Task: estimate the r2SCAN+rVV10 result for adsorbed Pd atom (Pd_ad) on free-standing monolayer 1T-SnSe2.
Answer: stable defect charge q (EF = midgap) 0.00 e